DFT results

AgIn2Sn (space group P4mm) by SCAN (remark: doubtful: it includes the strain energy of another functional's geometry) -> ΔHf 0.1 eV/atom
Zn2SSe (space group I-42d) by PBEsol+D3(BJ) (remark: doubtful: it includes the strain energy of another functional's geometry) -> ΔHf -0.7 eV/atom
Na2Au2Ba2TeSe3 (space group P1, triclinic) by r²SCAN -> ΔHf -1.3 eV/atom
ZnTi (space group P4/nmm, tetragonal) by LAK (remark: doubtful: it includes the strain energy of another functional's geometry) -> ΔHf -0.1 eV/atom
Pt2CuZn (space group Fm-3m, cubic) by LDA -> ΔHf -0.4 eV/atom
Ti3Mo2Zn (space group P4/mmm, tetragonal) by HSE06 -> ΔHf -0.1 eV/atom
HgZn3S3Se (space group R3m, rhombohedral) by r²SCAN -> ΔHf -0.8 eV/atom
Sr3YO (space group Pm-3m, cubic) by SevenNet-l3i5 (machine-learned potential) -> ΔHf -0.9 eV/atom
TiSeHI (space group R3m, rhombohedral) by rVV10 -> ΔHf -0.8 eV/atom
Lu4Te5S (space group Pm) by vdW-DF2 -> ΔHf -1.4 eV/atom
AuSH (space group P-1, triclinic) by LDA (remark: doubtful: it includes the strain energy of another functional's geometry) -> ΔHf -0.1 eV/atom
CsBiS2 (space group R3m, rhombohedral) by PBEsol -> ΔHf -0.8 eV/atom
MgZrAuZn (space group F-43m, cubic) by MS-PBEl -> ΔHf -0.5 eV/atom
WRhAl (space group P3112, trigonal) by r2SCAN+D3(BJ)+SOC -> ΔHf -0.2 eV/atom
InSbO4 (indium antimonate) (space group Cmcm, orthorhombic) by PBEsol+D3 (remark: doubtful: it includes the strain energy of another functional's geometry) -> ΔHf -1.4 eV/atom
TaAu (space group Pm-3m), 1 + 1 superlattice by r²SCAN -> ΔHf 0.2 eV/atom